Calculated properties

[DFT (LDA)] GeKP (P3m1) (remark: without LO-TO splitting): highest Γ-point phonon frequency = 355 1/cm
[MS2] AlF6LiRb2 (P-3m1) (remark: doubtful): directionally averaged hole effective mass (harmonic mean) = 7.418 m_e
[DFT (r2SCAN)] Al7P3AsSb3 (R3m): cell volume per atom = 24.5 A^3/atom
[r2SCAN+D3(BJ)] Mo2S2Se4W (Cm) (remark: without LO-TO splitting): highest Γ-point phonon frequency = 414 1/cm
[BEEF-vdW] RuRh (Pmma): cell volume per atom = 14.1 A^3/atom
[DFT (LDA)] ordered AgTe0.5S0.5 (Cmc21): E_form = -0.01 eV per atom
[PBE0] NaIrTe2 (P63/mmc), +0.75% biaxial strain in the (0001) plane (remark: without LO-TO splitting): highest Γ-point phonon frequency = 188 1/cm
[PET-OMat-S (machine-learned potential)] TaPt (P4/nmm), -3% biaxial strain in the (100) plane: minimum optical phonon frequency ω_min at the Γ point (imaginary modes negative) = 105.3 1/cm
[OFR2] MoSeTe (P-3m1): calculated energy band gap = 0.00 eV
[DFT-PBEsol] AsMg2PRb2 (P4mm): cell volume per atom = 27.1 A^3/atom
[DFT-PBEsol] ordered Sn0.4Si0.2Ge0.4 (R3m): E_form = 0.11 eV per atom
[hybrid DFT (HSE06)] BLaPtRh2 (P4/mmm): D(E) averaged from about 0.4 eV below to about 0.4 eV above EF = 0.119 states/eV per atom